Compound	Space group	System	Theory	Energy to give off solid B2O3 [eV per formula unit of B₂O₃]	First-step weight loss due to B2O3 release [%]
KTa(BO3)2	R-3	species: B2O3	r2SCAN meta-GGA	0.24	13.7